Compound & Space group & Functional & Bulk modulus [GPa] \\
\hline
Sr2Ga3Sn & P6/mmm & r2SCAN & 47 \\
FeCoSi & Pnma & r2SCAN & 185 \\
Heusler Ni2MnSb & Fm-3m & r2SCAN & 149 \\
cubic Bi$_3$Al$_5$O$_{12}$ & No. 230 & r2SCAN & 174 \\
orthorhombic K$_2$SrCdP$_2$ & No. 26 & r2SCAN & 32 \\
MgPd6Cu2 & P42/mnm & r2SCAN & 159 \\
triclinic InV$_3$O$_8$ & No. 1 & r²SCAN+U & 139 \\
orthorhombic tantalum oxyphosphate & No. 62 & r2SCAN & 162 \\
tetragonal Mn$_3$GeC & No. 140 & r2SCAN & 142 \\
orthorhombic Cu$_3$SbS$_3$ & No. 19 & r2SCAN & 46 \\
rhombohedral BiAlO3 & R3c & r2SCAN & 133 \\
monoclinic Ag$_2$MgSiSe$_4$ & No. 7 & r²SCAN+rVV10 & 54 \\
orthorhombic ZnSnF$_4$ & No. 36 & r²SCAN+rVV10 & 49 \\
orthorhombic copper tetraborate & No. 63 & r²SCAN+U & 227 \\
monoclinic strontium metaniobate & - & r2SCAN & 120 \\
orthorhombic ordered MgSe$_{0.75}$S$_{0.25}$ & No. 25 & r²SCAN+rVV10 & 53 \\
V5S8 & C2/m & r2SCAN & 71 \\
hexagonal CoGa$_2$Al$_6$ & No. 189 & r2SCAN & 87 \\
orthorhombic Ag$_5$Al$_3$ & No. 38 & r2SCAN & 108 \\
melilite-type Nd$_2$Be$_2$SiO$_7$ & - & r²SCAN+rVV10 & 170 \\
triclinic Sr$_2$Sc$_2$(B$_2$O$_5$)(BO$_3$)$_2$ & No. 2 & r²SCAN+rVV10 & 117 \\
orthorhombic selenium tetrafluoride & No. 19 & r²SCAN+D4 & 11 \\
cubic SrCu$_3$Mn$_4$O$_{12}$ & No. 204 & r²SCAN+U+rVV10 & 224 \\
triclinic Na$_4$Fe(As$_3$O$_9$)$_2$·4H$_2$O & No. 2 & r²SCAN+U & 34 \\